Simulation summary

## monoclinic (P21/c) HfO2 with Mg on 3.12% of the cation sites and compensating vacancies on 1.56% of the O sites, clamped to the polar phase's (111) plane at +3% biaxial strain, in its own lowest orientation, one quasi-random Hf31MgO63 cell
r²SCAN+rVV10 results
mean Born dynamical charge of Mg: 2.29 e
mean Born dynamical charge of Hf: 5.12 e
mean Born dynamical charge of O: -2.55 e